{"compound": "alpha-quartz beryllium difluoride", "method": "r2SCAN meta-GGA", "m_e* (DOS) [m_0]": 0.65, "effective density of states in the conduction band at 300 K [cm^-3]": 1.3e+19, "energy separation between the two lowest conduction bands [eV]": 4.24, "hole effective mass m_p* [m_0]": 12, "density of states effective mass of holes [m_0]": 22, "hole effective density of states (Nv) at 300 K [cm^-3]": 2.6e+21}
{"compound": "TlInGa2Br8", "space_group": "I-4m2", "method": "r2SCAN+rVV10", "m_e* (DOS) [m_0]": 2.6, "effective density of states in the conduction band at 300 K [cm^-3]": 1.1e+20, "energy separation between the two lowest conduction bands [eV]": 0.09, "hole effective mass m_p* [m_0]": 1.3, "density of states effective mass of holes [m_0]": 2.7, "hole effective density of states (Nv) at 300 K [cm^-3]": 1.1e+20}
{"compound": "AsBaO3", "space_group": "P1", "method": "r2SCAN meta-GGA", "m_e* (DOS) [m_0]": 1.6, "effective density of states in the conduction band at 300 K [cm^-3]": 4.9e+19, "energy separation between the two lowest conduction bands [eV]": 1.11, "hole effective mass m_p* [m_0]": 4.3, "density of states effective mass of holes [m_0]": 12, "hole effective density of states (Nv) at 300 K [cm^-3]": 9.9e+20}
{"compound": "B2C2Ra", "space_group": "I4/mcm", "method": "r2SCAN meta-GGA", "m_e* (DOS) [m_0]": 0.98, "effective density of states in the conduction band at 300 K [cm^-3]": 2.4e+19, "energy separation between the two lowest conduction bands [eV]": 1.01, "hole effective mass m_p* [m_0]": 0.45, "density of states effective mass of holes [m_0]": 1.6, "hole effective density of states (Nv) at 300 K [cm^-3]": 4.9e+19}
{"compound": "barium pyroselenite", "space_group": "P21/c", "method": "r2SCAN meta-GGA", "m_e* (DOS) [m_0]": 5.8, "effective density of states in the conduction band at 300 K [cm^-3]": 3.5e+20, "energy separation between the two lowest conduction bands [eV]": 0.00, "hole effective mass m_p* [m_0]": 6.0, "density of states effective mass of holes [m_0]": 7.3, "hole effective density of states (Nv) at 300 K [cm^-3]": 4.9e+20}
{"compound": "cesium fluoroborate", "space_group": "Pnma", "method": "r2SCAN meta-GGA", "m_e* (DOS) [m_0]": 0.55, "effective density of states in the conduction band at 300 K [cm^-3]": 1e+19, "energy separation between the two lowest conduction bands [eV]": 1.10, "hole effective mass m_p* [m_0]": 30, "density of states effective mass of holes [m_0]": 26, "hole effective density of states (Nv) at 300 K [cm^-3]": 3.4e+21}
{"compound": "CsNaTlBr3 (cesium sodium thallium bromide)", "space_group": "P21/m", "method": "r2SCAN+rVV10", "m_e* (DOS) [m_0]": 1.7, "effective density of states in the conduction band at 300 K [cm^-3]": 5.4e+19, "energy separation between the two lowest conduction bands [eV]": 0.04, "hole effective mass m_p* [m_0]": 3.4, "density of states effective mass of holes [m_0]": 5.7, "hole effective density of states (Nv) at 300 K [cm^-3]": 3.4e+20}
{"compound": "Tl3NdEr2S6", "space_group": "C2/m", "method": "r2SCAN+rVV10", "m_e* (DOS) [m_0]": 2.8, "effective density of states in the conduction band at 300 K [cm^-3]": 1.2e+20, "energy separation between the two lowest conduction bands [eV]": 0.01, "hole effective mass m_p* [m_0]": 0.36, "density of states effective mass of holes [m_0]": 0.40, "hole effective density of states (Nv) at 300 K [cm^-3]": 6.3e+18}
{"compound": "Ni2UO2(PO4)2", "space_group": "C2/m", "method": "r2SCAN+U", "m_e* (DOS) [m_0]": 35, "effective density of states in the conduction band at 300 K [cm^-3]": 5.2e+21, "splitting between the lowest CB and the next like-spin CB [eV]": 0.03, "hole effective mass m_p* [m_0]": 3.2, "density of states effective mass of holes [m_0]": 3.3, "hole effective density of states (Nv) at 300 K [cm^-3]": 1.5e+20}
{"compound": "C12H16BN6NaS3", "space_group": "P-1", "method": "r2SCAN+rVV10", "m_e* (DOS) [m_0]": 5.2, "effective density of states in the conduction band at 300 K [cm^-3]": 2.9e+20, "energy separation between the two lowest conduction bands [eV]": 0.00, "hole effective mass m_p* [m_0]": 3.9, "density of states effective mass of holes [m_0]": 7.9, "hole effective density of states (Nv) at 300 K [cm^-3]": 5.6e+20}
{"compound": "aluminum orthophosphate", "space_group": "P21", "method": "r2SCAN meta-GGA", "m_e* (DOS) [m_0]": 0.57, "effective density of states in the conduction band at 300 K [cm^-3]": 1.1e+19, "energy separation between the two lowest conduction bands [eV]": 2.10, "hole effective mass m_p* [m_0]": 3.3, "density of states effective mass of holes [m_0]": 6.9, "hole effective density of states (Nv) at 300 K [cm^-3]": 4.5e+20}
{"compound": "BrCsI2Rb2", "space_group": "I4/mmm", "method": "r2SCAN+rVV10", "m_e* (DOS) [m_0]": 0.36, "effective density of states in the conduction band at 300 K [cm^-3]": 5.3e+18, "energy separation between the two lowest conduction bands [eV]": 0.61, "hole effective mass m_p* [m_0]": 2.7, "density of states effective mass of holes [m_0]": 5.2, "hole effective density of states (Nv) at 300 K [cm^-3]": 3e+20}
{"compound": "Ra3Cr2H12 (radium chromium hydride)", "space_group": "P-3m1", "method": "r2SCAN meta-GGA", "m_e* (DOS) [m_0]": 2.3, "effective density of states in the conduction band at 300 K [cm^-3]": 8.9e+19, "splitting between the lowest CB and the next like-spin CB [eV]": 0.00, "density of states effective mass of holes [m_0]": 20, "hole effective density of states (Nv) at 300 K [cm^-3]": 2.2e+21, "separation of the two highest valence bands in the VBM spin channel [eV]": 0.00}
{"compound": "Tl4SmY3S8 (thallium samarium yttrium sulfide)", "space_group": "R-3m", "method": "r2SCAN+rVV10", "m_e* (DOS) [m_0]": 1.1, "effective density of states in the conduction band at 300 K [cm^-3]": 2.8e+19, "energy separation between the two lowest conduction bands [eV]": 0.05, "hole effective mass m_p* [m_0]": 0.36, "density of states effective mass of holes [m_0]": 0.40, "hole effective density of states (Nv) at 300 K [cm^-3]": 6.3e+18}
{"compound": "Al2Sn2S5 (aluminum tin sulfide)", "space_group": "Pna21", "method": "r2SCAN meta-GGA", "m_e* (DOS) [m_0]": 2.2, "effective density of states in the conduction band at 300 K [cm^-3]": 8e+19, "energy separation between the two lowest conduction bands [eV]": 0.00, "hole effective mass m_p* [m_0]": 0.75, "density of states effective mass of holes [m_0]": 1.6, "hole effective density of states (Nv) at 300 K [cm^-3]": 4.9e+19}
{"compound": "Li4TlBr5 (lithium thallium bromide)", "space_group": "P3m1", "method": "r2SCAN+rVV10", "m_e* (DOS) [m_0]": 1.9, "effective density of states in the conduction band at 300 K [cm^-3]": 6.7e+19, "energy separation between the two lowest conduction bands [eV]": 0.28, "hole effective mass m_p* [m_0]": 7.2, "density of states effective mass of holes [m_0]": 5.1, "hole effective density of states (Nv) at 300 K [cm^-3]": 2.9e+20}